Formula; Symmetry; Theory; Energy separation between the two highest valence bands [eV]
CsZnI3; Cmc21; r2SCAN+rVV10; 0.00